Computed values

trigonal InGaAs2 [P3m1, trigonal], neutral V_As defect (site 3 of 6), 48-atom supercell, elemental reference states by r²SCAN+D4 (remark: doubtful: it includes the strain energy of another functional's geometry) -> formation energy E_f 3.16 eV
rhombohedral GeBiSbTe4 [R3m, rhombohedral], neutral V_Sb defect, 28-atom supercell, elemental reference states by rev-vdW-DF2 -> formation energy E_f 1.11 eV
hexagonal lanthanum chloride, neutral H_i defect, supercell of 24 atoms, under lanthanum-rich conditions by DFT-PBEsol (remark: doubtful: it includes the strain energy of another functional's geometry) -> formation energy E_f 2.90 eV
trigonal GeBiSb3Te7 [P3m1, trigonal], neutral Sb_Te defect (site 7 of 7), 36-atom supercell, elemental reference states by rev-vdW-DF2 -> formation energy E_f 0.58 eV
monoclinic Sb8Se5S7 [Pm, monoclinic], neutral H_i defect, 40-atom supercell, elemental reference states by PET-OMAD-S+D3(BJ) (machine-learned potential) -> formation energy E_f 0.26 eV
tetragonal LaYB4C4 [P4/m, tetragonal], neutral V_Y defect, 40-atom supercell, elemental reference states by DFT-PBE (remark: doubtful: it includes the strain energy of another functional's geometry) -> formation energy E_f 3.30 eV
rhombohedral IrCo3Si4 [R3, rhombohedral], neutral Si_Ir defect, 32-atom supercell, elemental reference states by MACE-MPA-0 (machine-learned potential) -> formation energy E_f 3.32 eV
hcp aluminum [P6_3/mmc, hexagonal], neutral H_i defect, 36-atom supercell, elemental reference states by DFT-PBEsol -> formation energy E_f 0.56 eV
GeSb2SeTe3 [R3m], neutral Se vacancy, 28-atom cell, from the pure elements by DFT (LDA) (remark: doubtful: it includes the strain energy of another functional's geometry) -> formation energy E_f 1.76 eV
orthorhombic HfSnO4 [Cmmm, orthorhombic], neutral V_O defect (next to 1 Hf and 2 Sn), 24-atom supercell, elemental reference states by DFT-PBE -> formation energy E_f 4.20 eV
monoclinic Hf4TiC2N3 [Cm, monoclinic], neutral Ti_Hf defect (site 1 of 4), 30-atom supercell, elemental reference states by DFT (r2SCAN) -> formation energy E_f 0.24 eV
orthorhombic HfZr2TiN4 [Pmm2, orthorhombic], neutral Zr_Hf defect, 32-atom supercell, elemental reference states by MACE-MPA-0 (machine-learned potential) -> formation energy E_f 0.29 eV
FeB-type TiSi [Pnma], neutral Ti vacancy, 32-atom cell, Si-rich by PET-MAD-S 1.6 (machine-learned potential) -> formation energy E_f 1.54 eV
beta-gallium nitride, neutral H_i defect, supercell of 32 atoms, under gallium-rich conditions by DFT-PBE -> formation energy E_f 2.64 eV
trigonal Mo2Se3Te [P3m1, trigonal], neutral V_Se defect (site 3 of 3), biaxially strained by -1.5% in the (0001) plane, supercell of 24 atoms, pure-element chemical potentials by r²SCAN+D3(BJ)+SOC (remark: doubtful: it includes the strain energy of another functional's geometry) -> formation energy E_f 3.00 eV
tetragonal WGeSi [I4mm, tetragonal], neutral V_Si defect, 27-atom supercell, elemental reference states by PET-OMat-S (machine-learned potential) -> formation energy E_f 1.55 eV
monoclinic Ir2PtCuAl4 [Pm, monoclinic], neutral V_Cu defect, 32-atom supercell, elemental reference states by PET-OMat-S (machine-learned potential) -> formation energy E_f 0.75 eV
monoclinic HfTa2Nb2C5 [Cm, monoclinic], neutral V_Nb defect (site 2 of 2), 30-atom supercell, elemental reference states by DFT-PBE -> formation energy E_f 4.65 eV
tetragonal Na2Al2SiGe [P4mm, tetragonal], neutral V_Na defect (next to 4 Al, 1 Ge, 4 Na and 4 Si), 24-atom supercell, elemental reference states by PET-OMAD-S (machine-learned potential) -> formation energy E_f 0.95 eV
rhombohedral silicon carbide [R3m, rhombohedral], neutral Li_i defect, in-plane strain: +2% biaxial, plane: (111), cell size: 54 atoms, μ_C at the C-rich limit by rSCAN (remark: doubtful: it includes the strain energy of another functional's geometry) -> formation energy E_f 1.62 eV
trigonal W2S3Te [P3m1, trigonal], neutral S_W defect (next to 3 S and 3 Te), 24-atom supercell, elemental reference states by PET-MAD-S 1.6+D3(BJ) (machine-learned potential) -> formation energy E_f 4.29 eV
rhombohedral InGaSSe [R3m, rhombohedral], neutral V_S defect, 28-atom supercell, elemental reference states by MACE-MPA-0+D3(BJ) (machine-learned potential) -> formation energy E_f 3.00 eV
HfZr2TiSi4 [Pm], neutral Ti vacancy, 32-atom cell, from the pure elements by DFT (r2SCAN) -> formation energy E_f 3.42 eV
Al8Te4SeS3, neutral Se-on-Te antisite (site 1 of 2) in a sheet, 32-atom cell, from the pure elements by SevenNet-0+D3(BJ) (machine-learned potential) -> formation energy E_f -1.27 eV